According to PBE0-D3(BJ), the gas-phase reaction CF2C(OH)CHC(CF3)OH → CF2CCHC(CF3)O + H2O (remark: the same calculation in ωB97M-V missed its lab check on main-group barriers) has an Eyring activation enthalpy at 298 K (single step) of 185.2 kJ/mol and a single-step activation entropy at 298 K and 1 bar of 5 J/(mol K). According to CCSD(T)//ωB97X-D3(BJ), the bimolecular gas-phase exchange SnH(CH3)3 + SiH4 → SnH2(CH3)2 + SiH3CH3 (remark: not checked against measurements; its basis overbinds saddles with such heavy atoms, so the barrier is probably too low) has an activation enthalpy at 298 K relative to the separated reactants on the singlet surface of 259.5 kJ/mol. At the PW6B95-D3(BJ)//ωB97X-D3(BJ) level, the gas-phase abstraction pathway from ZrF4 + GeH3 to ZrF3 + GeH3F (remark: the same calculation in ωB97M-V missed its lab check on activation energies; the saddle lies below the separated products) shows a doublet TS enthalpy relative to isolated reactants (T = 298 K) of 75.1 kJ/mol. According to ωB97M-V//ωB97X-D3(BJ), the gas-phase proton-transfer reaction MoI4 + HCOOH → Mo(HCOO)I3 + HI (remark: this method missed its lab check on activation energies) has a 298 K activation enthalpy for the triplet channel measured from the separated-reactant asymptote of 29.1 kJ/mol. At the PW6B95-D3(BJ)//ωB97X-D3(BJ) level, the gas-phase protolysis Co(EtCp)2 + HI → Co(EtCp)I + EtCpH (EtCpH: 1-ethylcyclopentadiene) (remark: the same calculation in ωB97M-V missed its lab check on activation energies) shows a ΔH‡(298 K) from separated reactants on the quartet surface of 62.6 kJ/mol. At the ωB97M-V//ωB97X-D3(BJ) level, the gas-phase proton-transfer reaction SiH2FI + HF → SiH2F2 + HI (remark: this method missed its lab check on activation energies) shows an activation enthalpy at 298 K relative to the separated reactants on the singlet surface of 79.0 kJ/mol. According to ωB97M-V//ωB97X-D3(BJ), the gas-phase ligand exchange MoH2(EtCp)2 + AlH3 → MoH3(EtCp) + AlH2(EtCp) (remark: not checked against measurements; the saddle lies below the separated products) has a 298 K activation enthalpy for the triplet channel measured from the separated-reactant asymptote of 94.5 kJ/mol. According to PW6B95-D3(BJ)//ωB97X-D3(BJ), the gas-phase reaction MoCp2 + Si(OH)2(OSiH3)2 → MoH(OSi(OH)(OSiH3)2)Cp2 (second reactant: a molecular model of a geminal silanol; surface modeled: silica) (remark: not checked against measurements) has an activation enthalpy at 298 K relative to the separated reactants on the singlet surface of 10.7 kJ/mol. At the r²SCAN-D4//ωB97X-D3(BJ) level, the gas-phase protolysis Nb((CH3)3CN)(N(CH3)2)3 + CH3CH(CH3)OH → Nb(CH3CH(CH3)O)((CH3)3CN)(N(CH3)2)2 + HN(CH3)2 (remark: the same calculation in ωB97M-V missed its lab check on activation energies) shows an activation enthalpy at 298 K relative to the separated reactants on the singlet surface of -35.1 kJ/mol. According to r²SCAN-D4//ωB97X-D3(BJ), the gas-phase reaction MoH2Cp2 + SiH(NH2)3 → MoH3Cp + Si(NH2)3(cyclo[CHCHCHCHCH]) (second reactant: a molecular model of a hydride on nitride; surface modeled: silicon nitride) (remark: not checked against measurements; the saddle lies below the separated products; another of the model's groups binds in the highest saddle, which may lie too low) has a 298 K activation enthalpy for the triplet channel measured from the separated-reactant asymptote of 239.2 kJ/mol. According to r²SCAN-D4//ωB97X-D3(BJ), the gas-phase oxidative addition CuCp + CH3OH → CuH(CH3O)Cp (remark: the same calculation in ωB97M-V missed its lab check on activation energies) has an activation enthalpy at 298 K relative to the separated reactants on the singlet surface of 0.3 kJ/mol. At the r²SCAN-D4//ωB97X-D3(BJ) level, the gas-phase proton-transfer reaction In(CH3)2(OH) + H2O → In(CH3)(OH)2 + CH4 (remark: the same calculation in ωB97M-V missed its lab check on activation energies) shows an activation enthalpy at 298 K relative to the separated reactants on the singlet surface of 39.8 kJ/mol. At the PW6B95-D3(BJ)//ωB97X-D3(BJ) level, the gas-phase proton-transfer reaction Si(NH2)3(OCH3) + NH3 → Si(NH2)4 + CH3OH (remark: the same calculation in ωB97M-V missed its lab check on activation energies) shows an activation enthalpy at 298 K relative to the separated reactants on the singlet surface of 111.0 kJ/mol. At the PBE0-D3(BJ)//ωB97X-D3(BJ) level, the gas-phase protolysis WO(OH)Cl3 + H2O → WO(OH)2Cl2 + HCl (remark: the same calculation in ωB97M-V missed its lab check on activation energies; the saddle lies below the separated products) shows an activation enthalpy at 298 K relative to the separated reactants on the singlet surface of -5.2 kJ/mol. According to PBE0-D3(BJ)//ωB97X-D3(BJ), the gas-phase protolysis ScCp2Cl + N2H4 → Sc(NH2NH)CpCl + CpH (remark: the same calculation in ωB97M-V missed its lab check on activation energies; the saddle lies below the separated products) has an activation enthalpy at 298 K relative to the separated reactants on the singlet surface of 36.7 kJ/mol. According to PBE0-D3(BJ)//ωB97X-D3(BJ), the gas-phase proton-transfer reaction MoCl2F4 + HCl → MoCl3F3 + HF (remark: the same calculation in ωB97M-V missed its lab check on activation energies) has an activation enthalpy at 298 K relative to the separated reactants on the singlet surface of 78.0 kJ/mol.